Simulation summary

- a-In–Ga–Zn–O with cation ratio In:Ga:Zn = 2:3:1, Ga atom (with a share of the trapped electrons; neighbours O at 1.83, 1.87 and 1.90 Å; nearest metal Ga at 2.59 Å; 1.48 Å from the defect) at an O vacancy (charge 0; the missing O was bonded to 1 In and 2 Ga; nearest metals Ga at 1.5 Å, Ga at 1.5 Å, In at 2.3 Å, Ga at 2.7 Å and Ga at 3.5 Å): HSE06 ΔSCF on r2SCAN geometries (remark: not checked against measurements; a learned potential made the glass) Ga 2p binding energy relative to the average for gallium in the defect-free film -0.41 eV
- IGZO (InGaZnO4) (P2/m), W-for-Ga substitution (W_Ga), Ga and Zn ordered in rows, charge +3, atom: Ga with 4 O at 1.83 to 1.93 Å, 3.3 Å from the defect: PBEsol ΔSCF on r2SCAN geometries (remark: such values missed their lab check, which had only other elements) E_B(Ga 2p) − E_B(Ga 2p, perfect crystal) 1.22 eV
- a-In–Ga–Zn–O with cation ratio In:Ga:Zn = 3:2:1, Ga atom (neighbours O at 1.82, 1.85, 1.85 and 1.86 Å; nearest metal Ga at 2.90 Å; 2.41 Å from the defect) at interstitial H (charge +1; as a hydroxyl; nearest metals Ga at 2.4 Å, Zn at 2.5 Å, Ga at 3.1 Å, In at 3.2 Å and Zn at 3.7 Å): r2SCAN ΔSCF (remark: not checked against measurements; a learned potential made the glass; without the cell's charged background, about 0.2 eV higher per unit of positive charge) Ga 2p binding energy relative to the average for gallium in the defect-free film 0.39 eV
- pseudomorphic Al0.25Ga0.75N on GaN(0001), Ga atom (bonded to 4 N at 1.89 to 2.32 Å and 1 H at 1.94 Å; bonded to the added H; 6.0 Å into the Al0.25Ga0.75N from the interface at the Ga face (0001) of GaN) at interstitial H (charge +1; 4.9 Å into the Al0.25Ga0.75N from the interface at the N face (000-1) of GaN) in a stack: r2SCAN ΔSCF on HSE06 geometries (remark: atoms' shifts narrowly missed their lab check; one small model of the interface; the alloy is an ordered stand-in; includes this model's interface dipole) Ga 2p CLS vs. the mean BE in the defect-free GaN interior 1.17 eV
- amorphous Ga2O3, Ga atom (with a share of the trapped electrons; neighbours O at 1.86, 1.94, 1.94 and 2.12 Å; nearest metal Ga at 2.54 Å; 1.7 Å from the defect) at an O vacancy (charge 0; the missing O was bonded to 3 Ga; nearest metals Ga at 1.5 Å, Ga at 1.7 Å, Ga at 2.0 Å, Ga at 2.8 Å and Ga at 3.1 Å): LAK ΔSCF on r2SCAN geometries (remark: not checked against measurements; a learned potential made the glass) Ga 2p binding energy relative to the average for gallium in the defect-free film -0.12 eV
- a-In–Ga–Zn–O with cation ratio In:Ga:Zn = 3:1:1, Ga atom (with a share of the trapped electrons; neighbours O at 1.86, 1.88 and 1.95 Å; nearest metal Zn at 2.34 Å; 2.62 Å from the defect) at interstitial H (charge -1; as a hydroxyl; nearest metals Zn at 2.3 Å, Zn at 2.4 Å, Ga at 2.5 Å, Ga at 2.6 Å and In at 2.6 Å): LAK ΔSCF on r2SCAN geometries (remark: not checked against measurements; a learned potential made the glass; it may ionize in a larger cell; metals trap two of the electrons, and in HSE06 such forms are almost never as stable as charge +1; without the cell's charged background, about 0.2 eV higher per unit of positive charge) Ga 2p binding energy relative to the average for gallium in the defect-free film -0.73 eV
- wurtzite GaN (P63mc), vacancy of Ga next to a vacancy of N, charge -2, atom: Ga with 4 N at 1.86 to 1.99 Å, 3.1 Å from the defect: r2SCAN ΔSCF (remark: such values missed their lab check, which had only other elements) E_B(Ga 2p) − E_B(Ga 2p, perfect crystal) -1.12 eV, Ga 2p initial-state CLS vs. defect-free bulk -1.11 eV, final-state relaxation contribution to the Ga 2p BE shift from the perfect-lattice value -0.01 eV
- non-crystalline Ga-Zn oxide of metal composition Ga:Zn = 1:2, Ga atom (neighbours O at 1.91, 1.93, 1.93, 1.96 and 1.97 Å; nearest metal Zn at 2.77 Å; 3.17 Å from the defect) at interstitial H (charge +1; as a hydroxyl; nearest metals Zn at 2.5 Å, Zn at 2.5 Å, Zn at 2.7 Å, Zn at 2.9 Å and Zn at 3.2 Å): r2SCAN ΔSCF (remark: not checked against measurements; a learned potential made the glass; includes a lasting rearrangement of the glass; without the cell's charged background, about 0.2 eV higher per unit of positive charge) Ga 2p binding energy relative to the average for gallium in the defect-free film -0.13 eV
- amorphous In-Ga-Zn oxide (In:Ga:Zn = 2:1:2), Ga atom (neighbours O at 1.85, 1.87, 1.94, 1.98 and 1.98 Å; nearest metal Ga at 2.81 Å; 2.54 Å from the defect) at interstitial H (charge +1; as a hydroxyl; nearest metals Ga at 2.3 Å, Ga at 2.5 Å, Zn at 2.7 Å, Ga at 3.3 Å and In at 3.3 Å): HSE06 ΔSCF on r2SCAN geometries (remark: not checked against measurements; a learned potential made the glass; includes a lasting rearrangement of the glass; without the cell's charged background, about 0.2 eV higher per unit of positive charge) Ga 2p binding energy relative to the average for gallium in the defect-free film -0.04 eV
- non-crystalline In-Ga oxide of metal composition In:Ga = 1:1, Ga atom (neighbours O at 1.82, 1.83, 1.84 and 1.92 Å; nearest metal In at 2.77 Å), defect-free quenched configuration #3: r2SCAN ΔSCF (remark: not checked against measurements; a learned potential made the glass) Ga 2p binding energy relative to the average for gallium in the defect-free film 0.11 eV
- a-In–Ga–Zn–O with cation ratio In:Ga:Zn = 2:1:1, Ga atom (neighbours O at 1.87, 1.87 and 1.89 Å; H at 1.54 Å; nearest metal In at 3.00 Å; 1.54 Å from the defect) at interstitial H (charge -1; as H on metal; nearest metals Ga at 1.5 Å, In at 2.3 Å, In at 2.9 Å, In at 3.1 Å and In at 3.3 Å): LAK ΔSCF on r2SCAN geometries (remark: not checked against measurements; a learned potential made the glass; usually not the lowest form at this charge; includes a lasting rearrangement of the glass; without the cell's charged background, about 0.2 eV higher per unit of positive charge) Ga 2p binding energy relative to the average for gallium in the defect-free film 0.27 eV
- non-crystalline Ga-Zn oxide of metal composition Ga:Zn = 1:5, Ga atom (with a share of the trapped electrons; neighbours O at 1.82, 1.88 and 1.89 Å; nearest metal Ga at 2.59 Å; 1.58 Å from the defect) at an O vacancy (charge 0; the missing O was bonded to 2 Ga and 1 Zn; nearest metals Ga at 1.4 Å, Ga at 1.6 Å, Zn at 1.7 Å, Zn at 3.3 Å and Zn at 3.4 Å): LAK ΔSCF on r2SCAN geometries (remark: not checked against measurements; a learned potential made the glass) Ga 2p binding energy relative to the average for gallium in the defect-free film 0.07 eV